With HSE06 hybrid DFT, we obtain for SbO(PO4) in C2/c a calculated band gap of 4.84 eV.
With r2SCAN+rVV10, we obtain for the Ba$_{2}$Si$_{5}$N$_{8}$ (100) surface in Pmn2$_{1}$ an ionization energy of 5.10 eV.
Calculations on the point defect H$_{i}$ in Co$_{7}$Ge in Pmm2 with r2SCAN meta-GGA yield a binding energy of one added H atom of -0.18 eV and a volume that one added H atom takes up of 1.5 Å³.
With r2SCAN meta-GGA, we obtain for ordered In$_{0.5}$Ga$_{0.5}$N in Pna2$_{1}$ a volume of 13.3 Å³/atom.
Calculations on the neutral point defect V$_{Sc}$ in Ba$_{2}$Sc$_{2}$O$_{5}$ in Pbam (μ_Sc at the Sc-rich limit) with r2SCAN meta-GGA yield a formation energy of 10.99 eV.
With r2SCAN+U, we obtain for GaV$_{3}$O$_{9}$ in C2/c an energy of a vacancy of O in a face of 2.67 eV.
With HSE06 hybrid DFT, we obtain for AgIn3P2Te2 in P-4m2 a calculated band gap of 0.73 eV.
Calculations on the (210) surface of TaNiGe in Pnma with RPBE yield an adsorption energy of H by RPBE of -0.61 eV, an adsorption energy of CO by RPBE of -1.378 eV and an adsorption energy of H less that of CO by RPBE of 0.77 eV.
With HSE06 hybrid DFT, we obtain for spinel Mg$_{2}$GeO$_{4}$ a complexity factor of the electrons in HSE06 of 1, an electron mass in HSE06, in the lightest direction of 0.36 mₑ, an electron mass in HSE06, in the heaviest direction of 0.36 mₑ, a least vertical distance from the electrons' band to the next, near its edge, in HSE06 of 1.55 eV, an assured complexity factor of the electrons in HSE06 of 1 and an assured density-of-states mass of the electrons in HSE06 of 0.35 mₑ.
Calculations on the neutral point defect V$_{In}$ in Zr$_{7}$In$_{3}$N$_{2}$ in Cmmm (μ_In at the In-rich limit) with DFT (PBEsol) yield a formation energy of 3.03 eV.
Calculations on the (0001) surface of Zr5Ge3 in P63/mcm with r2SCAN meta-GGA (remark: on the Zr side of (0001), next to Zr) yield an energy of H2O's fragments side by side in r2SCAN of -3.87 eV.
With r2SCAN+D4, we obtain for AsSe$_{2}$ in C2 a static dielectric constant of 12.6.